Task: estimate the LDA on r2SCAN+rVV10 geometries result for an unsupported (011) nanosheet comprising 8 cationic layers of orthorhombic Pca21-Hf0.5Zr0.5O2 (polar axis along c, alternating Hf and Zr planes, 1 H2O adsorbed per 37 Å² surface cell on each side) (remark: not checked against measurements; includes the effect of the field from its faces' net charge; it may have no barrier to the lower form; only metastable).
Answer: surface excess energy per unit area relative to the parent crystal and gaseous H2O at 0 K, averaged over both sides 0.962 J/m² and formation energy relative to monoclinic P21/c bulk and gas-phase H2O at 0 K 324.6 meV per cation

Task: estimate the r2SCAN+rVV10 result for an unsupported (001) nanosheet comprising 12 cationic layers of orthorhombic Pca21-HfO2 (c as the polar axis, unpassivated, surface polarity assigned as cleaved) (remark: not checked against measurements; the film left that phase as it relaxed, and what it became depends on the search; the phase may yet survive in DFT; a lower form may have been missed).
Answer: slab energy in excess of the bulk crystal divided by the total area of both surfaces 2.140 J/m², relative energy ΔE referenced to monoclinic P21/c bulk 336.4 meV per cation and vacuum level of the positively polarized surface relative to the negatively polarized surface 0.02 eV

Task: estimate the HSE06 on r2SCAN+rVV10 geometries result for an unsupported (011) nanosheet comprising 8 cationic layers of orthorhombic Pca21-ZrO2 (polar axis along c, under +3% biaxial strain, clean surfaces labeled by the as-cut polarization) (remark: not checked against measurements; the film left that phase as it relaxed, and what it became depends on the search).
Answer: surface excess energy per unit area, averaged over both sides and referenced to the equally strained crystal 1.174 J/m², total energy referenced to the zero-strain bulk monoclinic phase (space group P21/c) 493.0 meV per cation and vacuum level of the positively polarized surface relative to the negatively polarized surface 0.00 eV